Calculations on a carbon-on-selenium substitution in α-GeSe (Pnma, no. 62) with DFT-HSE06 (remark: may be too deep; a charge may not be stable; a less sure level) yield a transition level ε(−1/0) measured from the VBM of 0.29 eV.

With DFT-HSE06, we obtain for a niobium-on-bismuth substitution in rhombohedral Bi2Se3 (remark: spin-orbit coupling matters here, and is left out; less sure for a partly filled d or f shell; this method missed its lab check) a transition level ε(+1/+2) measured from the VBM of 0.62 eV and a transition level ε(+1/+2) measured down from the CBM of 0.22 eV.

With r²SCAN with HSE06 band edges, we obtain for chlorine at an interstitial site in LiNbO3-type LiTaO3 (remark: a lower state may be missing; the guest may have taken a host atom's site; the host's gap is unsure) a transition level ε(+1/+3) measured from the VBM of 1.86 eV and a transition level ε(+1/+3) measured down from the CBM of 3.57 eV.

Calculations on copper at an interstitial site in alpha-Al2O3 (net spin 0 μB at charge +1 and 1 μB at charge 0) with DFT-HSE06 (remark: one charge is never the lowest (negative U)) yield a transition level ε(0/+1) measured from the VBM of 7.71 eV and a transition level ε(0/+1) measured down from the CBM of 0.40 eV.

Calculations on aluminum at an interstitial site in sphalerite-type CdTe with DFT-HSE06 (remark: a lower state may be missing; spin-orbit coupling matters here, and is left out; the guest may have taken a host atom's site; this method missed its lab check) yield a transition level ε(+1/+3) measured from the VBM of 0.89 eV and a transition level ε(+1/+3) measured down from the CBM of 0.68 eV.

With DD-r²SCAN, we obtain for P on C's site next to vanadium (V, which isn't a vacancy) on Si's site in 4H-SiC (P63mc) (in its lowest form at each charge) (remark: not checked against measurements) a transition level ε(0/+1) measured from the VBM of 1.64 eV, a shift per unit pressure of the (+1/0) defect level measured from the valence band edge, ET − EV of 12 meV/GPa and a pressure coefficient of the (+1/0) transition level relative to the conduction band, as depth below the CBM of -9 meV/GPa.

Calculations on palladium adatom on free-standing single-layer 1T-ZrS2 with r²SCAN+rVV10 (remark: such values missed their lab check) yield a transition level ε(0/+1) measured from the VBM of 0.05 eV, a transition level ε(0/+1) measured down from the CBM of 1.49 eV and a charge-state transition energy E(+1/0) on the absolute vacuum scale of -6.75 eV.

Calculations on a rhenium-on-boron substitution in Al7BN8 (Cm, no. 8) (an ordered alloy) with DD-RSH-CAM (remark: spin-orbit coupling matters here, and is left out; less sure for a partly filled d or f shell) yield a transition level ε(+3/+4) measured from the VBM of 0.45 eV, a transition level ε(+3/+4) measured down from the CBM of 5.44 eV, a transition level ε(+2/+3) measured from the VBM of 0.75 eV, a transition level ε(+2/+3) measured down from the CBM of 5.14 eV, a transition level ε(+1/+2) measured from the VBM of 2.56 eV and a transition level ε(+1/+2) measured down from the CBM of 3.33 eV.

Calculations on I on As's site in CuAu-ordered GaAlAs2 (P-4m2) (an ordered alloy) with r²SCAN with HSE06 band edges yield a transition level ε(0/+2) measured from the VBM of 1.40 eV and a transition level ε(0/+2) measured down from the CBM of 0.45 eV.

With DD-r²SCAN, we obtain for a gold–antimony defect pair (Au_Si–Sb_Si) in Si-I (in its lowest form at each charge) (remark: the spin is unsure) a transition level ε(0/+1) measured from the VBM of 0.30 eV, a shift per unit pressure of the (+1/0) defect level measured from the valence band edge, ET − EV of -4 meV/GPa and a pressure coefficient of the (+1/0) transition level relative to the conduction band, as depth below the CBM of -13 meV/GPa.

Calculations on a strontium–titanium defect pair (Sr_Zr–Ti_Zr) in monoclinic ZrO2 (in its lowest form at each charge) with DD-r²SCAN (remark: the pair may not be bound; not checked against measurements) yield a transition level ε(−3/−2) measured from the VBM of 4.72 eV, a shift per unit pressure of the (-2/-3) defect level measured from the valence band edge, ET − EV of 22 meV/GPa and a pressure coefficient of the (-2/-3) transition level relative to the conduction band, as depth below the CBM of -20 meV/GPa.

With rev-vdW-DF2, we obtain for In substituting for S in free-standing monolayer 1T-HfS2 (remark: such values missed their lab check) a transition level ε(+1/+2) measured from the VBM of 0.54 eV, a transition level ε(+1/+2) measured down from the CBM of 0.68 eV and a charge-state transition energy E(+2/+1) on the absolute vacuum scale of -5.98 eV.

With HSE06 on r²SCAN geometries, we obtain for an added Ge atom in a-SiBCN (8% H) (mean over cells' lowest sites) (remark: not checked against measurements; the glass is a bond-switching model; the guest binds to a flaw of the glass in some cells; charge or spin leaves the guest in some cells; this method may prefer other sites; a charge between them is left out, as it didn't stay on the guest; inside a band) a transition level ε(+2/+4) measured from the VBM of -0.29 eV.

Calculations on a platinum-on-gallium substitution in zincblende GaSb (F-43m, no. 216) with DD-RSH-CAM (remark: an unsure finite-size correction; spin-orbit coupling matters here, and is left out; less sure for a partly filled d or f shell; a charge may not be stable) yield a transition level ε(−2/−1) measured from the VBM of 0.73 eV and a transition level ε(−2/−1) measured down from the CBM of 0.28 eV.

Calculations on a rhodium-on-indium substitution in ordered In0.25Al0.75P (P-43m, no. 215) (an ordered alloy) with DD-RSH-CAM (remark: less sure for a partly filled d or f shell) yield a transition level ε(0/+1) measured from the VBM of 0.80 eV, a transition level ε(0/+1) measured down from the CBM of 1.75 eV, a transition level ε(−1/0) measured from the VBM of 1.13 eV and a transition level ε(−1/0) measured down from the CBM of 1.42 eV.

Calculations on a bismuth-on-yttrium substitution in cubic Y2O3 (in its lowest form at each charge) with DD-r²SCAN (remark: its two charges lie on unlike sites or axes; not checked against measurements) yield a transition level ε(−2/0) measured from the VBM of 5.37 eV, a shift per unit pressure of the (0/-2) defect level measured from the valence band edge, ET − EV of 36 meV/GPa and a pressure coefficient of the (0/-2) transition level relative to the conduction band, as depth below the CBM of -7 meV/GPa.

Calculations on tungsten at an interstitial site in BiSbTe3 (P2/m, no. 10) (an ordered alloy) with r²SCAN+rVV10 with HSE06 band edges (remark: an unsure finite-size correction; a lower state may be missing; spin-orbit coupling matters here, and is left out; less sure for a partly filled d or f shell; this method missed its lab check) yield a transition level ε(0/+2) measured from the VBM of 0.39 eV and a transition level ε(0/+2) measured down from the CBM of 0.21 eV.

Calculations on interstitial Pt in α-Ga2O3 (R-3c) with DFT-HSE06 (remark: a lower state may be missing; spin-orbit coupling matters here, and is left out; less sure for a partly filled d or f shell; the host's gap may be too narrow; the guest may have taken a host atom's site; this method missed its lab check) yield a transition level ε(+2/+4) measured from the VBM of 2.63 eV and a transition level ε(+2/+4) measured down from the CBM of 2.01 eV.

With rev-vdW-DF2, we obtain for the Ti-on-W substitutional defect in suspended monolayer 2H-WSe2 subjected to 2% equibiaxial tension (remark: such values missed their lab check) a transition level ε(−2/−1) measured from the VBM of 1.47 eV, a transition level ε(−2/−1) measured down from the CBM of -0.10 eV and a charge-state transition energy E(-1/-2) on the absolute vacuum scale of -3.94 eV.

With DFT-HSE06, we obtain for a rhodium-on-zinc substitution in zincblende ZnS (remark: less sure for a partly filled d or f shell; the host's gap may be too narrow) a transition level ε(0/+1) measured from the VBM of 0.48 eV, a transition level ε(0/+1) measured down from the CBM of 2.90 eV, a transition level ε(−1/0) measured from the VBM of 2.34 eV and a transition level ε(−1/0) measured down from the CBM of 1.04 eV.

With DFT-r2SCAN, we obtain for substitutional cobalt in cubic diamond (C) (net spin 2 μB at charge -1 and 3 μB at charge -2) (remark: this method missed its lab check) a transition level ε(−2/−1) measured from the VBM of 4.15 eV and a transition level ε(−2/−1) measured down from the CBM of 0.21 eV.

With DFT-r2SCAN, we obtain for an extra Al atom in amorphous sp²-bonded BN (mean over cells' lowest sites) (remark: not checked against measurements; the glass is a bond-switching model; charge or spin leaves the guest in some cells; an electronic state is unsure; a charge between them is left out, as it didn't stay on the guest; inside a band) a transition level ε(+1/+3) measured from the VBM of -0.83 eV.

Calculations on phosphorus at an interstitial site in ordered Ga0.5Al0.5Sb (P-4m2, no. 115) (an ordered alloy) with G0W0@r²SCAN + r²SCAN+rVV10 relaxation energies (remark: a lower state may be missing; spin-orbit coupling matters here, and is left out; a charge may not be stable; not converged with the cell's size; not checked against measurements) yield a transition level ε(0/+1) measured from the VBM of 0.48 eV and a transition level ε(−1/0) measured from the VBM of 0.52 eV.

Calculations on interstitial Fe in monoclinic HfO2 (P21/c) (net spin 3 μB at charge +3 and 4 μB at charge +2) with HISS (remark: this method missed its lab check) yield a transition level ε(+2/+3) measured from the VBM of 2.12 eV and a transition level ε(+2/+3) measured down from the CBM of 4.46 eV.